Simulation summary

According to r2SCAN, Y2SnSi in Amm2 has an interband ε2 (0.5 eV) of 8.9, an interband ε2 (0.75 eV) of 23, an interband ε2 (1 eV) of 23, an interband ε2 (1.25 eV) of 14, an interband ε2 (1.5 eV) of 13 and an interband ε2 (2 eV) of 12. At the r2SCAN level, cubic spinel Zn2GeO4 shows a mean electron effective mass of 0.27 electron masses. According to r2SCAN+rVV10, BaPt2Sb2 in C2/m has a reflectance (450 nm) of 36 %, a reflectance (550 nm) of 43 %, a reflectance (633 nm) of 47 % and a reflectance (650 nm) of 48 %. According to r2SCAN, BaSrAuGe2Si in Fmmm has a volume of 25.9 Å³ per atom. At the r2SCAN level, TiTa4Nb in P-3m1 shows a unscreened plasma energy of free electrons of 5.92 eV, a least unscreened plasma energy over polarisations of 5.82 eV, a lowest plasmon of 13.88 eV, a plasmonic quality −ε1/ε2 at 633 nm of 0.67, a sunlight absorbed by an opaque piece of 32 % and a daylight through a 10 nm film of 42 %. According to r2SCAN+U, MnIrO4 in I41md has a formation energy of -1.43 eV per atom. According to r2SCAN+rVV10, C6H4N6O8Pb3 in C2/c has a shear modulus of 11.9 GPa, a Young's modulus of 32.2 GPa, a Poisson ratio of 0.35, a density of 5.08 g/cm³, a hydrostatic bulk modulus of 32.0 GPa and a universal anisotropy index of 2.9. According to r2SCAN, Pt2CuIn in P4/mmm (remark: metallic, and in good metals electrons carry most of the heat) has an electronic thermal conductivity by Wiedemann Franz at 300 K of 100 W/(m K), a bulk over shear modulus of 2.78, a longitudinal sound speed of 4.29 km/s, a transverse sound speed of 2.11 km/s, a mean sound speed of 2.37 km/s, a Debye temperature of 284 K and a minimum lattice thermal conductivity of 0.76 W/(m K). According to r2SCAN+U, murdochite-type Ni6MnO8 in Fm-3m has an other spins edge below the valence band top of 0.00 eV and an other spins edge above the conduction band bottom of 0.91 eV. According to r2SCAN+rVV10, Sr2NpSe4 in Pbam has a volume of 29.8 Å³ per atom. According to r2SCAN+rVV10, Ge3As2Se6 in R-3m has an electrons per atom (filled shells, Ge 4s) of 1.9, a band centre from the valence band top (filled shells, Ge 4s) of -7.20 eV, an electrons per atom (filled shells, Ge 4p) of 2.0, an electrons per atom (filled shells, As 4s) of 1.9, a band centre from the valence band top (filled shells, As 4s) of -10.83 eV and an electrons per atom (filled shells, As 4p) of 2.7. According to r2SCAN+rVV10, Ca3AuSn3Bi2 in P-62m has a unscreened plasma energy of free electrons of 4.55 eV, a least unscreened plasma energy over polarisations of 3.57 eV, a lowest plasmon of 11.46 eV, a sunlight absorbed by an opaque piece of 41 %, a daylight through a 10 nm film of 23 % and a width of hyperbolic range of 0.00 eV. According to r2SCAN, Ag9ZnAl2 in P4/mmm has a mean Bader basin volume (Ag) of 17.9 Å³, a mean Bader basin volume (Zn) of 13.9 Å³ and a mean Bader basin volume (Al) of 11.9 Å³. At the r2SCAN+rVV10 shifted to the HSE06 gap level, C21H21ClO3Sn in R3 shows a refractive index at 589 nm (across c) of 1.81 and a refractive index at 589 nm (along c) of 1.83. According to r2SCAN+rVV10, MgZnTe2 in Cm has an electrons per atom (filled shells, Zn 3d) of 10, a band centre from the valence band top (filled shells, Zn 3d) of -6.56 eV, an electrons per atom (filled shells, Te 5s) of 1.9, a band centre from the valence band top (filled shells, Te 5s) of -10.56 eV, an electrons per atom (filled shells, Te 5p) of 5.2 and a band centre from the valence band top (filled shells, Te 5p) of -1.91 eV. At the r2SCAN level, Co2ZnAl in P4/mmm shows an interband ε2 (3 eV) of 11 and an interband ε2 (5 eV) of 13. At the r2SCAN level, ZrCu2Zn3 in P6/mmm shows a states at the Fermi level of 0.31 per eV per atom. At the r2SCAN level, Sr2Ir3Ge5 in Ibam shows a resistivity times mean free path along worst axis of 30.0 ×10⁻¹⁶ Ω m². According to r2SCAN, Mg2Zr2Pt3 in R3m has a formation energy of -0.96 eV per atom. According to r2SCAN, La2Mg3Cu2Al in Cm has a permittivity at 633 nm (ε1) of -8.3 and a permittivity at 633 nm (ε2) of 26. According to r2SCAN, K3CaIrO6 in R-3c has a sizes of spin moments (with spin-orbit coupling, Ir) of 0.69 μB and a net spin moment (with spin-orbit coupling) of 1.85 μB per formula unit. At the r2SCAN+rVV10 level, C8H12Cu2O8P2 in P21/c shows a mean Bader basin volume (Cu) of 10.2 Å³, a mean Bader basin volume (H) of 4.8 Å³, a mean Bader basin volume (C) of 10.7 Å³, a mean Bader basin volume (P) of 3.5 Å³ and a mean Bader basin volume (O) of 15.0 Å³. At the r2SCAN level, Zr3B4 in Immm shows a resistivity times mean free path along worst axis of 25.1 ×10⁻¹⁶ Ω m² and a spin polarisation of current of 3 %. According to r2SCAN+U, Na3GaCr2O6 in C2/m has an electron density of states mass of 10 m_e, an effective density of conduction states at 300 K of 8.5e+20 per cm³, a distance to the next conduction band of its spin of 0.10 eV, a hole mass of 8.9 m_e, a hole density of states mass of 20 m_e and an effective density of valence states at 300 K of 2.2e+21 per cm³. According to r2SCAN, HfTiFe2Ir2Ga2 in P-4m2 has a calculated least direct gap with spin-orbit coupling of 0.19 eV. At the r2SCAN level, Y2Co5B4 in Fmmm shows a states at the Fermi level of 0.29 per eV per atom. According to r2SCAN, Y2IrPtSi4 in Amm2 has a width of hyperbolic range of 0.00 eV and a mean interband ε2 from 800 to 2500 nm of 29. According to r2SCAN + spin-orbit coupling, C3H5N5O6 in P-1 has a valence spin splitting of 0.00 meV, a valence spin splitting coefficient α of 0.00 eV Å, a conduction spin splitting of 0.00 meV and a conduction spin splitting coefficient α of 0.00 eV Å. At the r2SCAN level, V2Rh3Ir3 in Pmmm shows a reflectance (450 nm) of 76 %, a reflectance (550 nm) of 72 %, a reflectance (633 nm) of 70 % and a reflectance (650 nm) of 69 %. At the r2SCAN level, HfCoNi2 in P4/mmm shows a formation energy of -0.33 eV per atom. At the r2SCAN level, La2Mg3Sn4 in Cmce shows an interband ε2 (0.5 eV) of 61, an interband ε2 (0.75 eV) of 30, an interband ε2 (1 eV) of 28, an interband ε2 (1.25 eV) of 26, an interband ε2 (1.5 eV) of 24 and an interband ε2 (2 eV) of 20. According to r2SCAN shifted to the HSE06 gap, RaH2 in P63/mmc has an onset of direct absorption at 1 per μm of 3.89 eV, a calculated onset above band gap of 1.10 eV, an onset of direct absorption at 10 per μm of 4.17 eV, a direct absorption at 589 nm of 0.00 per μm and an efficiency of an ideal solar cell 0.5 μm thick by direct absorption of 0.1 %.